Computed values

According to PET-MAD-S 1.6 (machine-learned potential), VWN2 (space group #164) has a mean atomic volume of 9.4 A^3/atom. According to GGA-PBEsol, ordered Cs0.5K0.5NbO3 (space group #123) has a mean atomic volume of 13.2 A^3/atom. According to PBE+D3(BJ), Td-IrTaTe4 has a mean atomic volume of 25.3 A^3/atom. According to MACE-MPA-0 (machine-learned potential), GaBP2 (space group #115) has a mean atomic volume of 15.6 A^3/atom.